DFT results

At the DD-r2SCAN level, a Sc–N defect pair (ScZr–NO) in monoclinic ZrO2 (ground-state structure at each charge state q) (remark: the supercell may bias an open shell's anisotropy; not checked against measurements) shows a slope of defect formation energy vs. (001) biaxial tensile strain, charge state +1, Fermi level at VBM of -7 meV/% and a strain derivative of the defect formation energy under uniaxial tension along [100], charge state +1, Fermi level at the VBM of -27 meV/%. At the DD-r2SCAN level, vanadium incorporated on the Y sublattice in cubic Y2O3 (Ia-3) (ground-state structure at each charge state q) (remark: the supercell may bias an open shell's anisotropy; not checked against measurements) shows a min. slope of formation energy vs. (001) biaxial tensile strain across orientational variants of the defect, q = +1, E_F = VBM of 123 meV/%, a (dE_f/dε_∥)_max over orientations, (001) biaxial strain, tension positive, q = +1, E_F = E_VBM of 161 meV/%, a rate of change of the formation energy with uniaxial-stress tensile strain along [110], q = +1, Fermi energy at the valence band edge, lowest value over orientations of 46 meV/% and a max. dE_f/dε over orientations (uniaxial stress ∥ [110], tensile ε > 0, q = +1, E_F = E_VBM) of 65 meV/%. According to HSE06, Fe incorporated on the Ge sublattice (FeGe) in rutile GeO2 (ground-state structure at each charge state q) (remark: the supercell may bias an open shell's anisotropy; not checked against measurements) has a dE_f/dε for biaxial strain in the (001) plane, tension positive, q = 0 of 50 meV/% and a strain derivative of the defect formation energy under uniaxial tension along [100], charge state 0 of 14 meV/%. At the HSE06 level, a La–C defect pair (LaHf–CO) in baddeleyite-type HfO2 (ground-state structure at each charge state q) (remark: the supercell may bias an open shell's anisotropy; not checked against measurements) shows a slope of defect formation energy vs. (001) biaxial tensile strain, charge state -2, Fermi level at VBM of -423 meV/% and a strain derivative of the defect formation energy under uniaxial tension along [100], charge state -2, Fermi level at the VBM of -184 meV/%. At the HSE06 level, an O–S defect pair (O(i)–S(O)) in α-quartz SiO2 (ground-state structure at each charge state q) (remark: the supercell may bias an open shell's anisotropy; not checked against measurements) shows a slope of defect formation energy vs. (001) biaxial tensile strain, charge state +1, Fermi level at VBM of -133 meV/%, a rate of change of the formation energy with uniaxial-stress tensile strain along [100], q = +1, Fermi energy at the valence band edge, lowest value over orientations of -116 meV/% and a max. dE_f/dε over orientations (uniaxial stress ∥ [100], tensile ε > 0, q = +1, E_F = E_VBM) of -31 meV/%. According to HSE06, Bi incorporated on the Sn sublattice (BiSn) in rutile SnO2 (P42/mnm) (ground-state structure at each charge state q) (remark: the supercell may bias an open shell's anisotropy; not checked against measurements) has a dE_f/dε for biaxial strain in the (001) plane, tension positive, q = 0 of -112 meV/% and a strain derivative of the defect formation energy under uniaxial tension along [100], charge state 0 of -23 meV/%. According to r2SCAN, a La–La defect pair (LaAl–LaAl) in α-Al2O3 (ground-state structure at each charge state q) (remark: the supercell may bias an open shell's anisotropy; not checked against measurements) has a slope of defect formation energy vs. (001) biaxial tensile strain, charge state +1, Fermi level at VBM of -1085 meV/%, a rate of change of the formation energy with uniaxial-stress tensile strain along [100], q = +1, Fermi energy at the valence band edge, lowest value over orientations of -417 meV/% and a max. dE_f/dε over orientations (uniaxial stress ∥ [100], tensile ε > 0, q = +1, E_F = E_VBM) of -359 meV/%. According to HSE06, Ag incorporated on the In sublattice (AgIn) in bixbyite In2O3 (Ia-3) (ground-state structure at each charge state q) (remark: the supercell may bias an open shell's anisotropy; not checked against measurements) has a min. slope of formation energy vs. (001) biaxial tensile strain across orientational variants of the defect, q = +1, E_F = VBM of -6 meV/%, a (dE_f/dε_∥)_max over orientations, (001) biaxial strain, tension positive, q = +1, E_F = E_VBM of 42 meV/%, a rate of change of the formation energy with uniaxial-stress tensile strain along [110], q = +1, Fermi energy at the valence band edge, lowest value over orientations of -16 meV/% and a max. dE_f/dε over orientations (uniaxial stress ∥ [110], tensile ε > 0, q = +1, E_F = E_VBM) of 44 meV/%. According to HSEsol, an Y–Y defect pair (YZr–YZr) in zircon-type ZrSiO4 (ground-state structure at each charge state q) (remark: the supercell may bias an open shell's anisotropy; not checked against measurements) has a slope of defect formation energy vs. (001) biaxial tensile strain, charge state -1, Fermi level at VBM of -330 meV/%, a rate of change of the formation energy with uniaxial-stress tensile strain along [100], q = -1, Fermi energy at the valence band edge, lowest value over orientations of -169 meV/% and a max. dE_f/dε over orientations (uniaxial stress ∥ [100], tensile ε > 0, q = -1, E_F = E_VBM) of -143 meV/%. According to DD-r2SCAN, a Fe–Ca defect pair (FeGa–CaGa) in beta-Ga2O3 (ground-state structure at each charge state q) (remark: the supercell may bias an open shell's anisotropy; not checked against measurements) has a dE_f/dε for biaxial strain in the (001) plane, tension positive, q = 0 of -238 meV/% and a strain derivative of the defect formation energy under uniaxial tension along [100], charge state 0 of -79 meV/%. At the HSE06 level, a Si–F defect pair (SiHf–FO) in tetragonal HfSiO4 (I41/amd) (ground-state structure at each charge state q) (remark: the supercell may bias an open shell's anisotropy; not checked against measurements) shows a dE_f/dε for biaxial strain in the (001) plane, tension positive, q = 0 of -18 meV/%, a dE_f/dε for uniaxial stress ∥ [100] (ε > 0 in tension, q = 0, min. over orientations) of -44 meV/% and a maximum ∂E_form/∂ε over orientations, uniaxial tension along [100] with lateral relaxation, charge state 0 of 27 meV/%.